Task: estimate the DFT-r2SCAN result for P at the (21-31) twin boundary in hcp Ru (solute replacing Ru at 1.4 Å from the GB plane, coverage of 1 atom per 0.93 nm²) (remark: this method missed its lab check).
Answer: segregation energy from a substitutional site in bulk Ru (negative if bound) -1.36 eV

Q: What does DFT-r2SCAN give for titanium segregated at the Ru(0001)∥TiN(001) coincidence interface (solute coverage 1 atom per 1.01 nm², 16:11 coincidence cell, 4.3° rotation, TiN strained 3.1% and -0.2%) (remark: not checked against measurements; an idealized interface, with no sites tried inside the TiN)?
A: The segregation energy from a substitutional site in bulk Ru (negative if bound) (most stable site) is -0.72 eV.